crystal; symmetry; method; remark; E_form [eV per atom]
HfWTe4; Cm; DFT-LDA; doubtful: it includes the strain energy of another functional's geometry; -0.32